DFT results

Crystal & Space group & Case & measured & Functional & Remark & Specific surface energy [J m-2] \\
\hline
α-quartz silica & No. 154 & (0001)-oriented surface, film thickness 5.5 Å & SiO2 (quartz, P3121): mean surface energy 0.78 J/m² (powder) & CHGNet 0.3.0 (machine-learned potential) & - & 2.2 \\
gallium selenide & No. 194 & (11-20)-oriented surface, film thickness 5.7 Å & - & PBE & - & 0.4 \\
KSr2AsI2 & No. 187 & (11-20)-oriented surface, film thickness 4.5 Å & - & PBEsol+D3(BJ) & doubtful: it includes the strain energy of another functional's geometry & 0.5 \\
beta-NaFeO2-type lithium indium selenide & - & (010)-oriented surface, film thickness 4.3 Å & - & r²SCAN+rVV10 & - & 0.5 \\
hcp aluminum & - & (10-10)-oriented surface, film thickness 7.4 Å & Al (Fm-3m): mean surface energy 1.14 J/m² (at 23-32% of melting temperature, possibly oxidized surface, void annealing) & PW91 & doubtful: it includes the strain energy of another functional's geometry & 0.8 \\
LaAlH6 & R-3m & (11-20) surface, 16.1 Å film & - & r²SCAN & doubtful: it includes the strain energy of another functional's geometry & 0.5 \\
indium & No. 220 & (001)-oriented surface, film thickness 7.3 Å & In (I4/mmm): mean surface energy 0.63 J/m² (generally measured just below melting point) & r²SCAN & - & 0.4 \\
Na3Ag2F5 & Immm & (010) surface, 7.3 Å film & - & PBE & - & 0.2 \\
thortveitite-type magnesium pyroarsenate & - & (110)-oriented surface, film thickness 15.5 Å & - & MACE-MPA-0 (machine-learned potential) & - & 0.5 \\
BiSb3 & No. 160 & (11-20)-oriented surface, film thickness 6.6 Å & - & PBE & doubtful: it includes the strain energy of another functional's geometry & 0.4 \\
hafnium diselenide & No. 14 & (001)-oriented surface, film thickness 6.6 Å & - & PET-OMAD-S (machine-learned potential) & - & 0.4 \\
Ta2MoCN2 & No. 38 & (010)-oriented surface, film thickness 18.2 Å & - & PBEsol & - & 3.6 \\